formula & space group & lab value & method & shear modulus [GPa] & Young's modulus [GPa] \\
\hline
famatinite-type AlGa3As4 & - & - & r2SCAN meta-GGA & 47 & 116 \\
orthorhombic BeSiN2 (beryllium silicon nitride) & No. 26 & - & r2SCAN meta-GGA & 189 & 450 \\
β-tellurium dioxide & No. 61 & TeO2 (amorphous): Young's modulus 50.7 GPa (298 K, ultrasonic); TeO2 (paratellurite, P41212): shear modulus 20.4 GPa (298 K, isotropic average) & r2SCAN+D4 & 19 & 48 \\
hexagonal Cr3VS8 (chromium vanadium sulfide) & No. 194 & - & r2SCAN meta-GGA & 22 & 54 \\
ZnFeO2 & Pna21 & - & r2SCAN+U & 21 & 61 \\
SrCeMnCrO6 & P21 & - & r2SCAN+U & 76 & 196 \\
MgV4O5 & I4/m & - & r2SCAN+U & 103 & 260 \\
Co3Rh5 & C2/m & - & DFT (PBEsol) & 88 & 238 \\